{"formula": "ordered In0.8Ga0.2Br", "sg": "I4/m", "xc": "r2SCAN+rVV10 shifted to the HSE06 gap", "calculated blueshift of the absorption onset from the bandgap [eV]": 0.01, "absorption threshold for vertical transitions at α = 10 μm⁻¹ [eV]": 2.74, "direct optical absorption coefficient α at λ = 589 nm [per μm]": 4.1, "ideal solar conversion efficiency of a 0.5 micron thick PV cell without phonon-assisted absorption [%]": 24.7}
{"formula": "InCsPo2", "sg": "I4/mcm", "xc": "r2SCAN+rVV10 shifted to the HSE06 gap", "calculated blueshift of the absorption onset from the bandgap [eV]": 0.39, "absorption threshold for vertical transitions at α = 10 μm⁻¹ [eV]": 2.24, "direct optical absorption coefficient α at λ = 589 nm [per μm]": 3.9, "ideal solar conversion efficiency of a 0.5 micron thick PV cell without phonon-assisted absorption [%]": 19.1}
{"formula": "W2ZnO6", "sg": "Cc", "xc": "r2SCAN+U shifted to the HSE06 gap", "calculated blueshift of the absorption onset from the bandgap [eV]": 0.29, "absorption threshold for vertical transitions at α = 10 μm⁻¹ [eV]": 1.54, "direct optical absorption coefficient α at λ = 589 nm [per μm]": 13, "ideal solar conversion efficiency of a 0.5 micron thick PV cell without phonon-assisted absorption [%]": 12.9}
{"formula": "Np2CeLi3Se6", "sg": "C2/m", "xc": "r2SCAN shifted to the HSE06 gap", "calculated blueshift of the absorption onset from the bandgap [eV]": 0.68, "absorption threshold for vertical transitions at α = 10 μm⁻¹ [eV]": 2.29, "direct optical absorption coefficient α at λ = 589 nm [per μm]": 4.5, "ideal solar conversion efficiency of a 0.5 micron thick PV cell without phonon-assisted absorption [%]": 15.3}
{"formula": "ZnFrF4", "sg": "I4/mcm", "xc": "r2SCAN shifted to the HSE06 gap", "calculated blueshift of the absorption onset from the bandgap [eV]": 0.05, "absorption threshold for vertical transitions at α = 10 μm⁻¹ [eV]": 2.03, "direct optical absorption coefficient α at λ = 589 nm [per μm]": 51, "ideal solar conversion efficiency of a 0.5 micron thick PV cell without phonon-assisted absorption [%]": 23.6}
{"formula": "TlSmTe2", "sg": "R-3m", "xc": "r2SCAN+rVV10 shifted to the HSE06 gap", "remark": "4f levels left out", "calculated blueshift of the absorption onset from the bandgap [eV]": 1.36, "absorption threshold for vertical transitions at α = 10 μm⁻¹ [eV]": 2.82, "direct optical absorption coefficient α at λ = 589 nm [per μm]": 0.069, "ideal solar conversion efficiency of a 0.5 micron thick PV cell without phonon-assisted absorption [%]": 5.3}
{"formula": "HgFr2Po2", "sg": "C2/m", "xc": "r2SCAN shifted to the HSE06 gap with spin–orbit coupling", "calculated blueshift of the absorption onset from the bandgap [eV]": 0.42, "absorption threshold for vertical transitions at α = 10 μm⁻¹ [eV]": 2.16, "direct optical absorption coefficient α at λ = 589 nm [per μm]": 6.9, "ideal solar conversion efficiency of a 0.5 micron thick PV cell without phonon-assisted absorption [%]": 20.4}
{"formula": "Na3AgHf2Se6", "sg": "C2/m", "xc": "r2SCAN shifted to the HSE06 gap", "calculated blueshift of the absorption onset from the bandgap [eV]": 0.30, "absorption threshold for vertical transitions at α = 10 μm⁻¹ [eV]": 2.49, "direct optical absorption coefficient α at λ = 589 nm [per μm]": 0.0064, "ideal solar conversion efficiency of a 0.5 micron thick PV cell without phonon-assisted absorption [%]": 13.9}
{"formula": "BiLaO4", "sg": "I4_1/a", "xc": "r2SCAN shifted to the HSE06 gap", "calculated blueshift of the absorption onset from the bandgap [eV]": 0.05, "absorption threshold for vertical transitions at α = 10 μm⁻¹ [eV]": 3.22, "direct optical absorption coefficient α at λ = 589 nm [per μm]": 0.00, "ideal solar conversion efficiency of a 0.5 micron thick PV cell without phonon-assisted absorption [%]": 7.3}
{"formula": "Bi6SiTe10", "sg": "R-3m", "xc": "r2SCAN+rVV10 shifted to the HSE06 gap", "calculated blueshift of the absorption onset from the bandgap [eV]": 0.13, "absorption threshold for vertical transitions at α = 10 μm⁻¹ [eV]": 1.24, "direct optical absorption coefficient α at λ = 589 nm [per μm]": 98, "ideal solar conversion efficiency of a 0.5 micron thick PV cell without phonon-assisted absorption [%]": 26.8}
{"formula": "ordered K1.5Na0.5RuO4", "sg": "C2/c", "xc": "r2SCAN shifted to the HSE06 gap", "calculated blueshift of the absorption onset from the bandgap [eV]": 0.09, "absorption threshold for vertical transitions at α = 10 μm⁻¹ [eV]": 2.81, "direct optical absorption coefficient α at λ = 589 nm [per μm]": 0.00, "ideal solar conversion efficiency of a 0.5 micron thick PV cell without phonon-assisted absorption [%]": 7.5}
{"formula": "PdCd2O4", "sg": "Pbam", "xc": "r2SCAN shifted to the HSE06 gap", "calculated blueshift of the absorption onset from the bandgap [eV]": 0.74, "absorption threshold for vertical transitions at α = 10 μm⁻¹ [eV]": 3.11, "direct optical absorption coefficient α at λ = 589 nm [per μm]": 0.00, "ideal solar conversion efficiency of a 0.5 micron thick PV cell without phonon-assisted absorption [%]": 6.2}
{"formula": "FePbLi4O6", "sg": "C2", "xc": "r2SCAN+U shifted to the HSE06 gap", "calculated blueshift of the absorption onset from the bandgap [eV]": 0.13, "absorption threshold for vertical transitions at α = 10 μm⁻¹ [eV]": 2.78, "direct optical absorption coefficient α at λ = 589 nm [per μm]": 3.4, "ideal solar conversion efficiency of a 0.5 micron thick PV cell without phonon-assisted absorption [%]": 16.0}
{"formula": "CaBa2Te3", "sg": "P-3m1", "xc": "r2SCAN+rVV10 shifted to the HSE06 gap", "calculated blueshift of the absorption onset from the bandgap [eV]": 0.65, "absorption threshold for vertical transitions at α = 10 μm⁻¹ [eV]": 2.96, "direct optical absorption coefficient α at λ = 589 nm [per μm]": 0.00, "ideal solar conversion efficiency of a 0.5 micron thick PV cell without phonon-assisted absorption [%]": 4.8}
{"formula": "Sr5P3H", "sg": "P6_3/mcm", "xc": "r2SCAN+rVV10 shifted to the HSE06 gap", "calculated blueshift of the absorption onset from the bandgap [eV]": 0.42, "absorption threshold for vertical transitions at α = 10 μm⁻¹ [eV]": 2.67, "direct optical absorption coefficient α at λ = 589 nm [per μm]": 3.0, "ideal solar conversion efficiency of a 0.5 micron thick PV cell without phonon-assisted absorption [%]": 20.8}
{"formula": "ordered BeTe0.6Se0.4", "sg": "I-4m2", "xc": "r2SCAN shifted to the HSE06 gap", "calculated blueshift of the absorption onset from the bandgap [eV]": 1.28, "absorption threshold for vertical transitions at α = 10 μm⁻¹ [eV]": 4.72, "direct optical absorption coefficient α at λ = 589 nm [per μm]": 0.00, "ideal solar conversion efficiency of a 0.5 micron thick PV cell without phonon-assisted absorption [%]": 0.9}